First-principles data

* NbGeAs [I4mm]: optB88-vdW (remark: without LO-TO splitting) top optical phonon 215 cm⁻¹
* Ta2GaC MAX phase: DFT (PBEsol) volume 14.0 Å³ per atom
* ScGaAl2N4 [Cm], -2% uniaxial strain along [001]: DFT (PBEsol) longest distance from Al to its first shell of neighbours 1.948 Å, mean transverse strain 0.648 %
* InGa2NPAs [P1]: DFT (r2SCAN) density 5.415 g/cm³, mean distance to the nearest neighbour 2.164 Å, lattice constant a 6.479 Å, lattice constant b 6.492 Å, lattice constant c 6.609 Å, mean distance from Ga to its nearest neighbour 2.041 Å
* AgIn4AlTe8 [P-42m]: AM05 (remark: doubtful: it includes the strain energy of another functional's geometry) energy of formation -0.28 eV per atom
* YSc3Cu4 [P4/mmm]: DFT (PBEsol) density of states within about 0.2 eV of the Fermi level 0.644 states/eV per atom, shear modulus (Hill average) 38.73 GPa, Young's modulus (Hill average) 101.8 GPa, elastic constant C11 150.5 GPa, elastic constant C12 52.44 GPa, elastic constant C13 70.79 GPa
* ZrNi2Ag3 [P6/mmm], on the lattice of ZrNi2Zn3: DFT (PBEsol) lowest optical phonon at the zone centre (negative if imaginary) -120.4 cm⁻¹
* AgHg2GaSe3S [Cm]: AM05 (remark: doubtful: it includes the strain energy of another functional's geometry) energy of formation -0.32 eV per atom
* AuPt2Zn [P4/mmm]: DFT (r2SCAN) density of states within about 0.2 eV of the Fermi level 0.686 states/eV per atom, mean Fermi velocity 4.571 10⁵ m/s
* AgGaGeSe4 [I-4]: WC (remark: without LO-TO splitting) top optical phonon 274 cm⁻¹
* HfAg2 [P4/nmm]: DFT (r2SCAN) lowest optical phonon at the zone centre (negative if imaginary) 64.20 cm⁻¹
* BeMg4S3Te2 [R3m]: r2SCAN+D3(BJ) volume 24.5 Å³ per atom